First-principles data

Formula & Symmetry & System & Functional & Remark & Result \\
\hline
wurtzite AlN & P63mc & Y on Al's site next to a vacancy of Al, charge -2, spin 1/2, about Cs symmetry, nucleus: N with 3 Al at 1.86 Å, with the most spin & DD-PBE0 on HSE06 geometries & - & a$_{iso}$(¹⁴N) 25.1 MHz; ¹⁴N anisotropic hyperfine constant b (A∥ = a + 2b) 36.5 MHz; ¹⁴N nuclear quadrupole coupling constant 5.13 MHz; spin density integrated over the atom's Voronoi cell 0.783 electrons \\
wurtzite GaN & P63mc & Ca on Ga's site next to Sc on Ga's site, charge +1, spin 1, about Cs symmetry, nucleus: N with 4 Ga at 1.93 to 1.96 Å, 2.89 Å from the atom with the most spin, mean of 2 alike & r2SCAN on HSE06 geometries & in a test radical the isotropic part was over 25% off the all-electron value & a$_{iso}$(¹⁴N) 2.23 MHz; ¹⁴N anisotropic hyperfine constant b (A∥ = a + 2b) 1.84 MHz \\